With PBE, we obtain for BaAl2SnO6 (R32) (P = 2.5 GPa) a theoretical band gap of 0.37 eV. With PW91, we obtain for Sc2GaAlO6 (P-6m2) (under biaxial strain of -3.6% in the (0001) plane, other dimensions fixed) a theoretical band gap of 3.48 eV.